{"formula": "tetragonal Pt₃Ni₄Cu", "sg": "I4/mmm", "case": "under an applied pressure of 10 GPa", "xc": "r²SCAN", "average DOS within approximately ±0.2 eV of the Fermi level [states/eV per atom]": 1.092, "spin polarization near the Fermi level [%]": -69.87, "maximum spin magnetic moment on a single atom [μB]": 0.823}
{"formula": "rhombohedral Pb₂Sn₂MgSe₅", "sg": "R3m", "case": "fixed Pb₂Sn₂MgS₅ cell", "xc": "r²SCAN", "average DOS within approximately ±0.2 eV of the Fermi level [states/eV per atom]": 0.030}
{"formula": "orthorhombic PdCuPTe₂", "sg": "Cmc2₁", "xc": "DFT-LDA", "average DOS within approximately ±0.2 eV of the Fermi level [states/eV per atom]": 0.371}
{"formula": "Ti3Ir2PdGaAl2", "sg": "Amm2", "xc": "r²SCAN", "average DOS within approximately ±0.2 eV of the Fermi level [states/eV per atom]": 0.259}
{"formula": "Pb4HgSe2Te3", "sg": "I4mm", "xc": "HLE17", "average DOS within approximately ±0.2 eV of the Fermi level [states/eV per atom]": 0.362}
{"formula": "tetragonal Cr₈InGa", "sg": "P4/m", "case": "under +4.5% shear between [110] and [001]", "xc": "MS-B86bl", "average DOS within approximately ±0.2 eV of the Fermi level [states/eV per atom]": 0.116, "maximum spin magnetic moment on a single atom [μB]": 1.943}
{"formula": "tetragonal HfFePd₆", "sg": "P4/mmm", "xc": "rMS-RPBEl", "average DOS within approximately ±0.2 eV of the Fermi level [states/eV per atom]": 0.467, "spin polarization near the Fermi level [%]": -14.85, "maximum spin magnetic moment on a single atom [μB]": 3.526}
{"formula": "USn", "sg": "R-3m", "case": "+1.6% uniaxial strain along [0001]", "xc": "WC", "average DOS within approximately ±0.2 eV of the Fermi level [states/eV per atom]": 2.183, "average Fermi velocity [10⁵ m/s]": 2.401, "spin polarization near the Fermi level [%]": 53.91, "maximum spin magnetic moment on a single atom [μB]": 1.740}
{"formula": "monoclinic Sc₂CoSiGe", "sg": "C2/m", "xc": "DFT-LDA", "average DOS within approximately ±0.2 eV of the Fermi level [states/eV per atom]": 0.651}
{"formula": "Lu2ZnSi2", "sg": "Immm", "xc": "HSEsol+SOC", "average DOS within approximately ±0.2 eV of the Fermi level [states/eV per atom]": 0.473}
{"formula": "trigonal Nb₃W₂Mo₄", "sg": "P3̄m1", "xc": "r2SCAN-L", "remark": "doubtful", "average DOS within approximately ±0.2 eV of the Fermi level [states/eV per atom]": 0.543}
{"formula": "tetragonal SrPd₂Si₂", "sg": "P4/nmm", "xc": "MS-B86bl", "average DOS within approximately ±0.2 eV of the Fermi level [states/eV per atom]": 0.443}
{"formula": "Ti3Co5Al2", "sg": "P4/mmm", "xc": "GGA-PBEsol", "average DOS within approximately ±0.2 eV of the Fermi level [states/eV per atom]": 0.743, "spin polarization near the Fermi level [%]": 13.15, "maximum spin magnetic moment on a single atom [μB]": 0.874, "magnetocrystalline anisotropy per atom (positive favours an easy axis over an easy plane) [meV per atom]": -0.002, "uniaxial magnetocrystalline anisotropy constant Ku (positive for easy axis) [MJ/m³]": -0.025, "orbital moment m_orb of the most strongly magnetic element [μB]": 0.015}
{"formula": "orthorhombic Mg₂CdY₃Cu₃", "sg": "Amm2", "xc": "GGA-PBEsol", "average DOS within approximately ±0.2 eV of the Fermi level [states/eV per atom]": 0.799}
{"formula": "orthorhombic MoPtGa", "sg": "Cmmm", "case": "+2% [100] uniaxial strain, lateral dimensions fixed", "xc": "DFT-LDA", "average DOS within approximately ±0.2 eV of the Fermi level [states/eV per atom]": 0.629}
{"formula": "tetragonal Ti₃Mo₂Al", "sg": "P4/mmm", "case": "under an applied pressure of 8 GPa", "xc": "HSE", "average DOS within approximately ±0.2 eV of the Fermi level [states/eV per atom]": 0.658}